FeB (iron monoboride) in P-6m2, No. 187 by HSE06 hybrid DFT (remark: without LO-TO splitting) => top optical phonon 648 cm⁻¹
SrZn2Al2 in P4/mmm, No. 123 by GGA-PBEsol => volume 20 Å³ per atom